First-principles data

crystal, symmetry, method, remark, result
BaAg2GeSeS3, P1, r²SCAN+rVV10, -, energy separation between the two highest valence bands 1.56 eV
BaPtAl, P4/nmm, r²SCAN+rVV10, -, real dielectric function ε1(633 nm) -8.0; imaginary part of the dielectric function at 633 nm 17
CsLiNd2Se4, Cmcm, r²SCAN+rVV10, 4f levels left out, E above hull 0.0 meV/atom; crystallographic density Dx 5.23 g/cc
LaYRhPd, Amm2, DFT-r2SCAN, -, electric field gradient Vzz at La -6.02 ×10²¹ V/m²; (Vxx − Vyy)/Vzz at the La site 0.57; magnitude of the La quadrupole coupling constant 30.0 MHz; highest-frequency La NQR line 6.21 MHz; electric field gradient Vzz at Y 2.33 ×10²¹ V/m²; (Vxx − Vyy)/Vzz at the Y site 0.71
Cu2SiS3, Imm2, r²SCAN shifted to the HSE06 gap, -, static refractive index n(0) 2.75; clamped-ion dielectric permittivity ε(∞) 7.55; index of refraction n for 589 nm light 3.05; Δn(λ → ∞) 0.038; birefringence at 589 nm 0.301; photon energy at which the direct absorption coefficient reaches 1 μm⁻¹ 1.37 eV
CaAu11Ge, C2/m, DFT-r2SCAN, -, reflectance at 450 nm 51 %; reflectance at 550 nm 64 %; reflectance at 633 nm 68 %; reflectance at 650 nm 69 %
ZrV4S8, P63/mmc, DFT-r2SCAN, -, average Bader volume of Zr 12.8 Å³; average Bader volume of V 9.5 Å³; average Bader volume of S 22.6 Å³
La2ScPd3Sn4, P-4m2, DFT-r2SCAN, -, interband contribution to ε2 at 3 eV 10; interband contribution to ε2 at 5 eV 8.1
Sr2P3, P21/c, r²SCAN+rVV10, -, C46 0.5 GPa
Sc6P5Cl, C2/m, DFT-r2SCAN, -, Sc 3d partial density of states at the Fermi level per eV per Sc atom 0.51; P 3p partial density of states at the Fermi level per eV per P atom 0.058; Cl 3p partial density of states at the Fermi level per eV per Cl atom 0.042
CaZrIr2Al, I-4m2, DFT-r2SCAN, -, interband contribution to ε2 at 3 eV 12; interband contribution to ε2 at 5 eV 8.9
RbMnAlTe3, Cmcm, r²SCAN+rVV10, -, E_form -0.79 eV/atom
Cr2P, P-62m, DFT-r2SCAN, -, bulk elastic modulus 106 GPa
KNaLiPS4, I-4, DFT-r2SCAN, -, NN P–S separation 2.05 Å; NN Li–S separation 2.46 Å; NN Na–S separation 2.79 Å; NN K–S separation 3.28 Å
Hg3NbF6, P-31m, r²SCAN+rVV10, -, reflectance at 450 nm 62 %; reflectance at 550 nm 65 %; reflectance at 633 nm 66 %; reflectance at 650 nm 66 %
Hf3Bi, Cmcm, DFT-r2SCAN, -, E_form -0.14 eV/atom
Zr4RhZn, I422, DFT-r2SCAN, -, NN Rh–Zn separation 2.65 Å; NN Zr–Rh separation 2.84 Å
Sr3In2GeSi, Imm2, DFT-r2SCAN, -, V/N 30.4 Å³/atom
Ca7Co4Sn13, P4/m, DFT-r2SCAN, -, 3d-projected electron count per Co site in the occupied bands 8.1; band center ε_3d − EF of occupied Co states -1.46 eV; 5s-projected electron count per Sn site in the occupied bands 1.6; band center ε_5s − EF of occupied Sn states -7.36 eV; 5p-projected electron count per Sn site in the occupied bands 3.1; band center ε_5p − EF of occupied Sn states -2.60 eV
ZnCoAs2O7, P21/c, r²SCAN+U, -, conduction-band density-of-states effective mass 0.36 m0; effective density of states at the conduction band edge at 300 K 5.5e+18 cm^-3; splitting between the lowest CB and the next like-spin CB 1.05 eV; hole effective mass mp* 16 m0; hole density-of-states effective mass 14 m0; hole effective density of states (Nv) at 300 K 1.2e+21 cm^-3
RbCeTeSe, R3m, r²SCAN+rVV10, -, shear modulus μ 18.9 GPa; modulus of elasticity 47.6 GPa; ν 0.26; crystallographic density Dx 4.96 g/cc; modulus of hydrostatic compression 32.5 GPa; universal anisotropy index A^U 0.86
Y5Sc, P-62m, DFT-r2SCAN, -, average Bader volume of Y 30.9 Å³; average Bader volume of Sc 33.8 Å³
IrPt4Zn5, P4/mmm, DFT-r2SCAN, -, average Bader volume of Ir 17.8 Å³; average Bader volume of Pt 18.2 Å³; average Bader volume of Zn 10.0 Å³
Sr8InBi5, I-4, r²SCAN+rVV10, -, average Bader volume of Sr 22.4 Å³; average Bader volume of In 54.1 Å³; average Bader volume of Bi 57.5 Å³